DFT results

Q: What does SevenNet-0 (machine-learned potential) give for the (0 1 0) surface plane of tantalum pentoxide (space group Cmmm) (d_slab = 13.0 Å)?
A: The E_surf is 0.6 J/m2.

Q: What does MACE-MPA-0 (machine-learned potential) give for the (10-10) surface plane of thallium monoselenide (space group P6₃/mmc) (d_slab = 4.5 Å)?
A: The E_surf is 0.1 J/m2.

Task: estimate the SevenNet-0 (machine-learned potential) result for the (1 0 0) surface plane of ZrGeTe (space group P4/nmm) (d_slab = 7.8 Å).
Answer: E_surf 1.0 J/m2

Task: estimate the MACE-MPA-0 (machine-learned potential) result for the (1 0 0) surface plane of CoNiSi₄ (space group P4/nmm) (d_slab = 7.5 Å).
Answer: E_surf 1.4 J/m2